Simulation summary

Formula, Symmetry, Case, Functional, Cell volume per atom [Å³ per atom]
K4SeSO6, P3m1, -2% biaxial strain in the (0001) plane, r2SCAN, 18.0
ordered Mg₂Si₀.₅Ge₀.₅O₄, F4̄3m, -, PBEsol, 9.7